Simulation summary

- wurtzite Al₀.₆₇Sc₀.₃₃N with 16.7% B on the cation sublattice, stress-free, one quasi-random Al24Sc16B8N48 cell: PBEsol (remark: not checked against measurements) a-axis lattice constant 3.222 Å, unit-cell dimension along the c axis 4.819 Å
- wz-Al₀.₇₅Sc₀.₂₅N with O impurities on 6.25% of anion lattice sites, compensated by vacancies on 2.08% of cation lattice sites, (0001) film at -3% biaxial strain, one quasi-random Al35Sc12N45O3 cell: r2SCAN+rVV10 (remark: not checked against measurements) a-axis lattice constant 3.125 Å, unit-cell dimension along the c axis 5.135 Å
- In₂Li₃ [No. 166]: r²SCAN hexagonal lattice constant a 4.733 Å, lattice parameter c (hexagonal setting) 14.648 Å
- wurtzite AlN with Y on 16.7% of the cation sites, with the dopants filling whole columns along c, stress-free, Al40Y8N48 cell: PBEsol (remark: not checked against measurements) a-axis lattice constant 3.231 Å, unit-cell dimension along the c axis 5.059 Å
- anatase TiO2 with 4 Sc for Ti and 2 O vacancies in 8 formula units, lowest arrangement found, stress-free, space group C2/m, the ideal anatase cell's axes a ≤ b: r2SCAN+rVV10 (remark: not checked against measurements; the anatase cell is partly reconstructed) a-axis lattice constant 3.550 Å, b-axis lattice constant 3.940 Å, length of lattice vector c 10.515 Å, cell volume per formula unit 35.67 Å3, largest absolute difference between a cell angle and 90° 13.6 degrees
- wurtzite GaN with 33.3% La on the cation sublattice, (0001) film at -1% biaxial strain, one quasi-random Ga32La16N48 cell: PBEsol (remark: not checked against measurements) a-axis lattice constant 3.397 Å, unit-cell dimension along the c axis 5.559 Å
- B20 AlPt: r²SCAN cell parameter a 4.8796 Å [observed: a = 4.864 Å (FeSi type (B20))]
- wurtzite GaN with 12.5% Zn on the cation sublattice compensated by V_N on 4.17% of N sites, stress-free, one quasi-random Ga42Zn6N46 cell: r²SCAN (remark: not checked against measurements) a-axis lattice constant 3.204 Å, unit-cell dimension along the c axis 5.215 Å
- polar orthorhombic (Pca21) ZrO₂ with Zn on 3.12% of the cation sites and W on 3.12% of the cation sites, stress-free, one quasi-random Zr30ZnWO64 cell: LDA (remark: not checked against measurements) a-axis lattice constant 5.207 Å, b lattice parameter 5.007 Å, unit-cell dimension along the c axis 5.025 Å
- layered hexagonal Zn₀.₆₇Mg₀.₃₃O doped with 8.33 cat% Be, held flat, stress-free, one quasi-random Zn28Mg16Be4O48 cell: r²SCAN (remark: not checked against measurements) a-axis lattice constant 3.375 Å, unit-cell dimension along the c axis 4.412 Å
- polar orthorhombic (Pca21) ZrO2 with Ti on 6.25% of the cation sites, (001) film at 0% biaxial strain, one quasi-random Zr30Ti2O64 cell: r²SCAN (remark: not checked against measurements) a-axis lattice constant 5.288 Å, b lattice parameter 5.053 Å, unit-cell dimension along the c axis 5.085 Å
- wurtzite GaN with 8.33% Er on the cation sublattice, stress-free, one quasi-random Ga44Er4N48 cell: LDA (remark: not checked against measurements) a-axis lattice constant 3.202 Å, unit-cell dimension along the c axis 5.172 Å